r2SCAN predicts that HfTaSnC (P-3m1) has a N(EF) with SOC of 0.32 per eV per atom.

r2SCAN predicts that W2Mn5AlB2 (P4/mbm) has a N(EF) with SOC of 0.53 per eV per atom and an E_coh (SOC) of 4.88 eV atom⁻¹.

r2SCAN gives Y2HfCo (Pnma) a N(EF) with SOC of 1.04 per eV per atom and an E_coh (SOC) of 4.71 eV atom⁻¹.

r2SCAN predicts that BaIrZn2Al (P4/mmm) has a N(EF) with SOC of 0.25 per eV per atom.

r2SCAN predicts that IrPt2Sn4 (R-3m) has a N(EF) with SOC of 0.33 per eV per atom.

r2SCAN+rVV10 gives Ba5ZnI4 (I4/m) a N(EF) with SOC of 0.61 per eV per atom.

r2SCAN predicts that Ca2LaPdPt2Sn3 (Amm2) has a N(EF) with SOC of 0.46 per eV per atom.

r2SCAN predicts that PdCu2Au (Pmmn) has a N(EF) with SOC of 0.28 per eV per atom.

r2SCAN predicts that HfRu6P4 (P-6m2) has a N(EF) with SOC of 0.37 per eV per atom and an E_coh (SOC) of 5.86 eV atom⁻¹.

r2SCAN predicts that Mg5Ge2Bi2 (Cmce) has a N(EF) with SOC of 0.22 per eV per atom.

r2SCAN+rVV10 gives CsIrP (P4/nmm) a N(EF) with SOC of 0.35 per eV per atom.

r2SCAN+rVV10 gives BiAlSe2 (C2/c) a N(EF) with SOC of 0.13 per eV per atom.

r2SCAN predicts that NpAm(PO4)2 (P-1) has a N(EF) with SOC of 0.65 per eV per atom.

r2SCAN predicts that VPt5 (Cmmm) has a N(EF) with SOC of 1.07 per eV per atom and an E_coh (SOC) of 5.44 eV atom⁻¹.

r2SCAN predicts that ScTaIr6 (P4/mmm) has a N(EF) with SOC of 0.73 per eV per atom and an E_coh (SOC) of 6.95 eV atom⁻¹.

r2SCAN gives KWTeO6 (P-31c) a N(EF) with SOC of 0.18 per eV per atom.

r2SCAN gives Au2AgSn (Pmmn) a N(EF) with SOC of 0.27 per eV per atom.

r2SCAN gives Sc6Co5Ir (Cmmm) a N(EF) with SOC of 0.27 per eV per atom and an E_coh (SOC) of 4.91 eV atom⁻¹.

r2SCAN+rVV10 predicts that AgSn2Sb3 (Cc) has a N(EF) with SOC of 0.07 per eV per atom.

r2SCAN predicts that Ta2NbMoB4 (Amm2) has a N(EF) with SOC of 0.29 per eV per atom.

r2SCAN predicts that LaRhPtIn (P-3m1) has a N(EF) with SOC of 0.52 per eV per atom.

r2SCAN gives CoPt2Cu (R-3m) a N(EF) with SOC of 0.74 per eV per atom and an E_coh (SOC) of 4.81 eV atom⁻¹.

r2SCAN predicts that LaHfZn17 (R3m) has a N(EF) with SOC of 0.18 per eV per atom and an E_coh (SOC) of 2.04 eV atom⁻¹.

r2SCAN predicts that Zn4TlP3 (R-3m) has a N(EF) with SOC of 0.08 per eV per atom.

r2SCAN predicts that ScAu3Zn2 (P-3m1) has a N(EF) with SOC of 0.35 per eV per atom.

r2SCAN predicts that LaCu2Sn (Pmmn) has a N(EF) with SOC of 0.43 per eV per atom.

r2SCAN predicts that Y2NiPtGa4 (Amm2) has a N(EF) with SOC of 0.36 per eV per atom.

r2SCAN gives Ca3AgGa3Sn2 (P-62m) a N(EF) with SOC of 0.22 per eV per atom.

r2SCAN gives Cr4RuIr (F-43m) a N(EF) with SOC of 0.73 per eV per atom and an E_coh (SOC) of 4.30 eV atom⁻¹.

r2SCAN gives HoPdSn (Pnma) a N(EF) with SOC of 0.41 per eV per atom.

r2SCAN predicts that Sc2IrAl3 (R-3m) has a N(EF) with SOC of 0.63 per eV per atom and an E_coh (SOC) of 5.01 eV atom⁻¹.

r2SCAN gives Sc2Au17 (R-3m) a N(EF) with SOC of 0.40 per eV per atom.